Simulation summary

Crystal	Symmetry	System	Theory	Remark	Result
Mo	Im-3m	(100) cleavage with Fe replacing Mo atoms at the fracture plane, 2.52 Fe per nm² or 1 per 4 primitive cells of the plane, neutral cell, cut between atomic planes 1.58 Å apart	DFT (r2SCAN)	r2SCAN probably overstates the clean faces' magnetism	maximum atomic moment m_max at a rigid cleavage opening of 0.25 Å 3.06 μ_B; maximum atomic moment m_max at a rigid cleavage opening of 0.45 Å 3.11 μ_B; maximum atomic moment m_max at a rigid cleavage opening of 0.65 Å 3.14 μ_B; maximum atomic moment m_max at a rigid cleavage opening of 0.9 Å 3.17 μ_B; maximum atomic moment m_max at a rigid cleavage opening of 1.4 Å 3.20 μ_B; maximum local magnetic moment at large rigid separation 3.24 μ_B
Ti	P6_3/mmc	self-supporting film (orientation (10-11), thickness 0.45 nm), 4 atomic layers, both faces Ti-terminated and cut 0.37 Å above the next layer	PBEsol on rescaled r2SCAN geometries	-	max. site magnetic moment 0.51 μ_B; lowest site magnetic moment (largest moment taken as positive) -0.51 μ_B; sum of local magnetic moments per 4-atom cell 0.00 μ_B
Co	P6_3/mmc	decohesion between adjacent (01-12) planes, cut between atomic planes 0.97 Å apart	DFT (PBEsol)	-	maximum atomic moment m_max at a rigid cleavage opening of 1.4 Å 1.87 μ_B; maximum atomic moment m_max at a rigid cleavage opening of 1.9 Å 1.89 μ_B; maximum atomic moment m_max at a rigid cleavage opening of 2.6 Å 1.89 μ_B; maximum atomic moment m_max at a rigid cleavage opening of 3.6 Å 1.89 μ_B; maximum local magnetic moment at large rigid separation 1.88 μ_B
Cu	Fm-3m	self-supporting film (orientation (111), thickness 3.1 nm), 15 atomic layers, with 9 O atoms/nm² adsorbed in an ordered layer on the top face	RPBE on rescaled r2SCAN geometries	functionals differ widely on its moments	max. site magnetic moment 0.00 μ_B
CoSi	P213	free-standing 0.76 nm thick (111) film, 12 atomic layers, unlike faces with the top one Co-terminated and cut 0.71 Å above the next Si layer, with 3 H atoms/nm² adsorbed in an ordered layer on the top face	RPBE on rescaled r2SCAN geometries	functionals differ widely on its moments	max. site magnetic moment 0.59 μ_B; lowest site magnetic moment (largest moment taken as positive) -0.15 μ_B; sum of local magnetic moments per 25-atom cell 2.84 μ_B
CoAl	Pm-3m	free-standing 1.91 nm diameter [110] nanowire, 102 atoms per repeat, as Al51Co51	DFT (PBEsol)	-	max. site magnetic moment 1.26 μ_B; lowest site magnetic moment (largest moment taken as positive) -1.09 μ_B; sum of local magnetic moments per 102-atom cell 1.96 μ_B
Si	P63/mmc	cleavage on the (0001) plane, hexagonal-diamond structure, cut between atomic planes 2.37 Å apart	DFT (r2SCAN)	-	maximum atomic moment m_max at a rigid cleavage opening of 1.9 Å 0.22 μ_B; maximum atomic moment m_max at a rigid cleavage opening of 2.6 Å 0.25 μ_B; maximum atomic moment m_max at a rigid cleavage opening of 3.6 Å 0.26 μ_B; maximum local magnetic moment at large rigid separation 0.26 μ_B
ZrSi2	Cmcm	isolated [100] nanowire with a diameter of 0.59 nm, made, 6 atoms per repeat, as Zr2Si4	DFT (r2SCAN)	magnetic here, unlike the bulk, perhaps spuriously	max. site magnetic moment 0.15 μ_B; lowest site magnetic moment (largest moment taken as positive) -0.04 μ_B; sum of local magnetic moments per 6-atom cell 0.32 μ_B